Calculated properties

1. O_i in a TiN(001)/a-HfO2/TiN(001) stack with 5.2 extra O atoms/nm², 1.5 Å from the electrode's outer plane at interface 1, 8.6×10¹³ per cm²: hybrid DFT (HSE06) (remark: one site in one model; includes another atom's leaving its site) number of Bader electrons that the electrode gains from the defect -1.57, Bader charge of the O atom -1.18 e
2. O-site F in TiN(111)/o-phase Hf0.5Zr0.5O2/TiN(111), 8.6 Å from the electrode's outer plane at interface 2, in the orthorhombic Hf0.5Zr0.5O2, at a site bonded to 2 Hf + 1 Zr, 6.3×10¹³ per cm²: hybrid DFT (HSE06) (remark: one site in one model; run without spin) number of Bader electrons that the electrode gains from the defect 0.12, length of the F atom's shortest bond, to Hf 2.15 Å, Bader charge of the F atom -0.83 e
3. Si on Hf's site in a stack of amorphous HfO2 between W(110) electrodes with 6.2 more O per nm², 3.2 Å from the electrode's outer plane at interface 1, in the amorphous HfO2, at a site bonded to 7 O, 8.8×10¹³ per cm²: LAK (remark: one site in one model) number of Bader electrons that the electrode gains from the defect 0.15, Bader charge of the Si atom 3.33 e
4. La on Zr's site in a stack of amorphous ZrO2 between TiN(001) electrodes with 5.2 more O per nm², 8.9 Å from the electrode's outer plane at interface 1, in the amorphous ZrO2, at a site bonded to 6 O, 8.6×10¹³ per cm²: LAK (remark: one site in one model) number of Bader electrons that the electrode gains from the defect -0.42, Bader charge of the La atom 2.19 e